DFT results

Crystal & System & Theory & Remark & Result \\
\hline
Sc_Si in TiSi₂(111) (C54 phase, Si termination, depth 3.1 Å) & axis convention a < b < c & RPBE on rescaled rev-vdW-DF2 geometries & the same calculation in rev-vdW-DF2 missed its lab check on pure metals; the clean surface is partly reconstructed & Sc-for-Si substitution energy vs. solid scandium and silicon 0.65 eV; E_segr from a like site at 4.4 Å depth to this site (negative if exothermic) -0.36 eV \\
single F dopant replacing a host atom 2.1 Å under the Ru(0001) surface & - & r2SCAN+rVV10 on rescaled rev-vdW-DF2 geometries & the same calculation in rev-vdW-DF2 missed its lab check on pure metals & substitution energy of F for Ru (F referenced to gas-phase HF minus ½ H₂, Ru to solid Ru) 4.34 eV; E_segr from a like site at 4.2 Å depth to this site (negative if exothermic) 0.03 eV \\
single Zn_Mo defect on a site 0.7 Å under the stepped (321) surface of Mo & - & rev-vdW-DF2 & this method missed its lab check on pure metals & Zn-for-Mo substitution energy vs. solid zinc and molybdenum -0.48 eV; E_segr from a like site at 4.0 Å depth to this site (negative if exothermic) -1.02 eV \\
one As atom replacing one Si atom 4.1 Å under the Si-terminated (101̄2) face of NbSi₂ & - & r2SCAN+rVV10 on rescaled rev-vdW-DF2 geometries & the same calculation in rev-vdW-DF2 missed its lab check on pure metals & substitutional impurity formation energy (μ_As set by gaseous AsH₃ minus 3/2 H₂, μ_Si by bulk solid Si) -0.40 eV \\
one Mg atom replacing one Si atom 4.4 Å under the Si-terminated (112) face of MoSi₂ in its tetragonal form & - & RPBE on rescaled rev-vdW-DF2 geometries & the same calculation in rev-vdW-DF2 missed its lab check on pure metals & Mg-for-Si substitution energy vs. solid magnesium and silicon 1.47 eV \\
Al in place of one W atom 2.2 Å below the W(110) surface & - & BEEF-vdW on rescaled rev-vdW-DF2 geometries & the same calculation in rev-vdW-DF2 missed its lab check on pure metals & Al-for-W substitution energy vs. solid aluminum and tungsten 0.20 eV; E_segr from a like site at 4.4 Å depth to this site (negative if exothermic) 0.13 eV \\
Si_Co antisite 3.0 Å below the Co/Si-terminated CoSi(100) surface & - & RPBE on rescaled rev-vdW-DF2 geometries & the same calculation in rev-vdW-DF2 missed its lab check on pure metals; the clean slab may be magnetic; metastable, as a structure with a displaced host atom lies lower & Si-for-Co substitutional energy E_subst (reference states: pure solid Si, pure ferromagnetic solid Co) 2.02 eV \\
one Zn atom replacing one Si atom 1.9 Å under the Si-terminated (011) face of PtSi & lattice parameters b < a < c & rev-vdW-DF2 & this method missed its lab check on pure metals & Zn-for-Si substitution energy vs. solid zinc and silicon 0.35 eV; E_segr from a like site at 5.1 Å depth to this site (negative if exothermic) 0.44 eV \\